{"compound": "a-Ga-Zn-O (cation ratio Ga:Zn = 1:1)", "system": "Ga atom (bonded to 4 O; 3.50 Å from the defect) at an O vacancy holding one H (charge -1; as H on metal; the missing O was bonded to 1 Ga and 3 Zn; nearest metals Ga at 1.5 Å, Zn at 1.7 Å, Zn at 1.8 Å, Zn at 2.0 Å and Ga at 3.3 Å)", "method": "LAK on r2SCAN geometries", "remark": "such values missed their lab check; a learned potential made the glass; metals trap two of the electrons, and in HSE06 such forms are almost never as stable as charge +1", "⁷¹Ga quadrupolar coupling constant C_Q [MHz]": 13.4}
{"compound": "amorphous In-Ga-Zn oxide (In:Ga:Zn = 2:3:1)", "system": "O atom (bonded to 3 Ga; 2.53 Å from the defect) at an O vacancy holding one H (charge -1; as H on metal; the missing O was bonded to 1 In and 2 Ga; nearest metals Ga at 1.6 Å, Ga at 2.2 Å, In at 2.5 Å, Ga at 2.7 Å and Ga at 3.5 Å)", "method": "r²SCAN", "remark": "not checked against measurements; a learned potential made the glass; it may ionize in a larger cell; metals trap two of the electrons, and in HSE06 such forms are almost never as stable as charge +1; without the cell's charged background, about 0.2 eV higher per unit of positive charge; with the core hole its sign may differ", "O 1s binding energy shift without final-state effects, relative to the O average in the defect-free film [eV]": 0.73, "initial-state contribution to the O 1s binding energy shift, referenced to the same atom with no defect present [eV]": -0.12}
{"compound": "gas-phase dissociation LaCp → La + Cp", "method": "PBE0-D3(BJ)//ωB97X-D3(BJ)", "remark": "not checked against measurements; a ground state's spin is unsure; an atom's spin-orbit lowering may be too small", "BDE at 0 K [eV]": 4.10}
{"compound": "Si-I", "system": "iridium interstitial (Ir_{i}), charge 0, spin 1/2, about Cs symmetry, nucleus: Si with 4 Si at 2.35 to 2.37 Å, 3.8 Å from the atom with the most spin, mean of 2 alike", "method": "HSE", "remark": "the isotropic part lacks core polarization", "²⁹Si Fermi contact term [MHz]": -15.8, "A_dip(²⁹Si) (A∥ = A_iso + 2A_dip) [MHz]": -2.03}
{"compound": "adsorbed Ti(NH)F3 on N/Ti-terminated TiN(100)", "method": "optB88-vdW//rev-vdW-DF2", "remark": "the same calculation in rev-vdW-DF2 missed its lab check", "formation energy taking Ti(s), HF(g), NH3(g) and H2(g) as the reference states [eV]": -7.83}
{"compound": "otherwise H-covered 3C-SiC(001)-2×1", "system": "band of the bend of CH bonded to C and Si (the lower in wavenumber of 2 such; one mode per cell) at the reacting site after the step C2H2(g) → C2H2* (at the two atoms of one dimer (bare Si and bare Si)), cell covering 1.5 square nanometres", "method": "GGA-PBEsol", "remark": "the product may have lower forms", "ω_harm [cm^-1]": 713}
{"compound": "gaseous GeH3⁻", "system": "singlet, anion of: germyl radical", "method": "ωB97X-D3(BJ)", "zero point energy (ZPE) [eV]": 0.499}
{"compound": "reaction Ru(hfac)2(CO)* → Ru(hfac)(CO)* + hfac* on Ru(0001)", "system": "hfac: hexafluoroacetylacetonate", "method": "RPBE//rev-vdW-DF2", "remark": "this method puts whole depositions too far uphill", "ΔEr (each adsorbed species calculated separately) [eV]": -0.31}
{"compound": "amorphous InGaZnO4 (cooled at 3 K/ps)", "system": "O atom (of a hydroxyl; neighbours Zn at 1.97 Å (which has 4 O), Zn at 1.99 Å (5 O); H at 0.972 Å; 0.97 Å from the defect) at interstitial H (charge +1; as a hydroxyl; nearest metals Zn at 2.4 Å, Zn at 2.5 Å, In at 2.7 Å, Ga at 2.7 Å and Zn at 2.8 Å)", "method": "HSE06 ΔSCF on r2SCAN geometries", "remark": "a learned potential made the glass; includes a lasting rearrangement of the glass; without the cell's charged background, about 0.2 eV higher per unit of positive charge", "O 1s core-level binding energy shift relative to the O average in the defect-free film [eV]": 1.31}
{"compound": "hydrogenated amorphous SiCN with 39 atomic percent hydrogen (simulated as Si36N22C28H54)", "system": "reaction Si-C + NH3 → Si-NH2 + H-C of one molecule with one Si-C bond, at one 1.85 Å bond picked as typical, with the attacked Si bonded to 1 H, 1 N and 2 C, and the leaving C to 1 H and 3 Si at angles of 106°, 110° and 116° to the bond, at the transition state", "method": "r2SCAN+rVV10", "remark": "the glass is a bond-switching model; other bonds change too", "attacked-Si Bader charge [e]": 2.93, "net Bader charge on the departing C [e]": -1.94, "AIM charge on the nitrogen atom from the reactant molecule [e]": -1.48, "q_Bader(transferred H) [e]": 0.30}
{"compound": "methyl-terminated OSG (SiCOH) with Me/Si ≈ 0.67 (Si27C18O45H54 cell)", "system": "one Cl2 molecule, diffusion bottleneck in a single cell, its center 1.81 Å from the closest atom of the guest-free glass, closest contact d(Cl–H) = 2.61 Å", "method": "rev-vdW-DF2 on r2SCAN+rVV10 geometries", "remark": "not checked against measurements; the glass is a bond-switching model; for the intact gas, which may also react with the glass; a lower path may be missing; the top is approximate, as no saddle converged", "activation energy for permeation, from the gas phase to the top of the easiest path through the glass [eV]": 0.79, "activation energy for diffusion, from the most stable site to the top of the easiest path through the glass [eV]": 1.03}
{"compound": "reaction cyclo[CH2CH2CH2CHCHCH]* → chd* + H* on Al-terminated γ-TiAl(110)", "system": "chd: 1,3-cyclohexadiene", "method": "rev-vdW-DF2", "remark": "this method missed its lab check", "forward activation barrier from the adsorbed reactant [eV]": 1.03}
{"compound": "bare Pt(111) vs. a-HfO2 (6.7 OH/nm²)", "system": "initial uptake of tetrakis(dimethylamido)hafnium after the inhibitor butanethiol (100 Pa; a full layer wherever it stays), partial pressure of the precursor: 10 Pa", "method": "transition-state theory on rev-vdW-DF2//r2SCAN+rVV10 (no better than guessing on published processes)", "remark": "this method missed its lab check on sticking probabilities; first steps on ideal surfaces, not a film's selectivity; one patch of a glass that a learned potential made; the limits are for a further step that takes 1 s or no time; this approach missed its lab check on selectivity; uptake on HfO2 may be too low; uptake on Pt(111) is rough", "lower limit of log10 of the uptake-rate ratio Pt(111)/HfO2 at 150 °C": -35.0, "lower limit of log10 of the uptake-rate ratio Pt(111)/HfO2 at 250 °C": -30.0, "upper estimate of log10 of the uptake rate on Pt(111) relative to HfO2 at 150 °C": -25.7, "upper estimate of log10 of the uptake rate on Pt(111) relative to HfO2 at 250 °C": -20.6}
{"compound": "amorphous multicomponent oxide with In, Ga and Zn cations in a mole ratio of 1:4:1", "system": "In atom (neighbours O at 2.15, 2.17, 2.18, 2.19 and 2.20 Å; nearest metal Ga at 3.06 Å; 4.1 Å from the defect) at an O vacancy (charge +1; the missing O was bonded to 1 In and 2 Ga; nearest metals In at 1.6 Å, Ga at 2.6 Å, Ga at 3.1 Å, Zn at 3.3 Å and Ga at 3.4 Å)", "method": "r²SCAN", "remark": "not checked against measurements; a learned potential made the glass; this method's Ga and In couplings were 30 to 70% too small in two measured radicals; the isotropic part lacks core polarization; this form is never the stable one in HSE06", "a_iso(¹¹⁵In) [MHz]": 136, "A_min(¹¹⁵In) (hyperfine principal value of smallest magnitude) [MHz]": 136, "intermediate-magnitude principal value of the ¹¹⁵In hyperfine tensor [MHz]": 136, "largest-magnitude principal value of the ¹¹⁵In hyperfine tensor [MHz]": 137}
{"compound": "dissociation of adsorbed CH3O into adsorbed HCHO and H on the Co/Si-terminated CoSi2(110) surface", "method": "optB88-vdW//rev-vdW-DF2", "remark": "the same calculation in rev-vdW-DF2 missed its lab check; the barrier may be too low, as DFT didn't follow the whole path", "forward activation barrier from the adsorbed reactant [eV]": 1.38}
{"compound": "wurtzite AlN with Gd on 33.3% of the cation sites", "system": "(0001) film at +3% biaxial strain, one quasi-random Al32Gd16N48 cell", "method": "GGA-PBEsol", "remark": "not checked against measurements", "lattice constant a [angstrom]": 3.455, "lattice parameter c [angstrom]": 5.056}
{"compound": "β-Si3N4(0001) with 6.0 NH2 and 6.0 NH per nm²", "system": "reaction N-Hf(NMe2)3* + NH3 → N-Hf(NH2)(NMe2)2* + HNMe2 (co-reactant's ligand exchange; following N-H* + Hf(NMe2)4 → N-Hf(NMe2)3* + HNMe2; the grafted Hf is bonded to one NH and one NH2 of the surface), 1.50 nm² cell", "method": "r2SCAN+rVV10", "ZPE(TS) − ZPE(adsorbed state) [eV]": -0.15, "zero-point correction to ETS, with the separated reactants as the zero of energy [eV]": -0.03, "zero-point correction to E_ads before reaction [eV]": 0.12, "ZPE contribution to the overall reaction energy, with reactants and products both at infinite separation [eV]": 0.08}
{"compound": "SiO2 model cluster Si(OSiH3)F2-OSiH3 at the third transition state of its silicon–oxygen bond cleavage by H2SO4 in aqueous medium", "system": "3 further explicit waters, etchant at 1 mol/L, its parts already together, associative path; at this point: Si-O breaks and H transfer", "method": "B3LYP-D4/C-PCM", "Si(central)–O(leaving) bond length [angstrom]": 2.048, "imaginary frequency (absolute value) [cm^-1]": 381}
{"compound": "aqueous equilibrium [MoO3(OH)]⁻ + C3H6O3 ⇌ [MoO2(C3H4O3)(OH)(H2O)]⁻", "system": "ligand, in any protonation state: L-lactate", "method": "DLPNO-CCSD(T)/CBS//B3LYP-D4 plus ωB97M-V/SMD solvation with no outer waters", "remark": "not checked against measurements, and ωB97M-V/SMD's mean absolute error on binding constants is 8.1 log units", "log10(Keq) at T = 25 °C": 1.2}
{"compound": "α-cristobalite SiO2(101) with 4.9 single silanols per nm²", "system": "etch step (*O)3Si(OCH3) + H2O(g) → (*O)2Si(OCH3)(OH) + *OH (H2O breaking the Si-O back bond), 1.63 nm² cell", "method": "HSE06-D3(BJ)//r2SCAN+rVV10", "remark": "r2SCAN+rVV10 missed its lab check on barriers", "barrier height ΔE‡ above the adsorbed pre-reaction complex [eV]": 1.89, "energy of the transition state with respect to the infinitely separated reactants [eV]": 1.19, "reverse barrier height [eV]": 0.54}
{"compound": "Ti substituting for Al at the Σ3 (111)[1-10] symmetric tilt grain boundary in CsCl-type RuAl", "system": "one solute atom per 0.62 nm²", "method": "r²SCAN", "remark": "not checked against measurements; the fracture surfaces are metastable", "solute-induced change in the work of separation per solute atom in the Rice-Wang model, lowest-energy site on either fracture surface (negative = embrittling) [eV]": -0.25, "change in work of separation per unit area (solute at its most stable site on either fracture surface) [J/m²]": -0.06, "E_seg^FS (substitutional in bulk RuAl → lowest-energy site on either fracture surface, negative = bound) [eV]": 0.01}
{"compound": "pseudomorphic Cu on fcc Co(110)", "method": "rev-vdW-DF2", "remark": "the same calculation in r2SCAN+rVV10 missed its lab check on wetting", "differential formation energy per atom of monolayer 1, unstrained bulk metal reference (wetting if negative) [eV]": -0.20, "per-atom energy of added monolayer 2 with the unstrained bulk metal as zero [eV]": -0.03, "per-atom energy of added monolayer 3 with the unstrained bulk metal as zero [eV]": -0.03, "difference in surface energy between the 1 ML-covered and clean substrate, film atoms referenced to the bulk metal [J/m²]": -0.38, "Eb per atom at 1 ML vs. free atoms (positive = bound) [eV]": 3.80, "E_buried − E_overlayer per film atom, for the first monolayer under the top substrate layer [eV]": 0.66}
{"compound": "clean TiSi2(001) with the C54 structure", "system": "butanal adsorbed, cell footprint 1.57 nm²", "method": "r2SCAN+rVV10", "remark": "not checked against measurements; the adsorbed molecule has a nearly broken bond; the slab has a lower form", "E_ads of the molecule (negative = bound) [eV]": -2.45}
{"compound": "RuH2 + CO dissociation channel of the isolated RuH2(CO) molecule", "method": "r2SCAN-D4//ωB97X-D3(BJ)", "remark": "not checked against measurements", "BDE at 0 K [eV]": 2.83}